{"compound": "AlZn2AuCa", "space_group": "Imm2, No. 44", "method": "DFT (r2SCAN)", "interband ε2 (0.5 eV)": 56, "interband ε2 (0.75 eV)": 26, "interband ε2 (1 eV)": 26, "interband ε2 (1.25 eV)": 23, "interband ε2 (1.5 eV)": 19, "interband ε2 (2 eV)": 15}